With RPBE on r2SCAN geometries, we obtain for Zn interstitial migration in W (space group Pm-3n, #223) (remark: the same calculation in r2SCAN missed its lab check) an E_saddle,max − E_sub of 5.83 eV. Calculations on Li interstitial migration in Ta (space group P42/mnm, #136) with RPBE on r2SCAN geometries (remark: the same calculation in r2SCAN missed its lab check) yield an E_saddle,max − E_sub of 2.21 eV.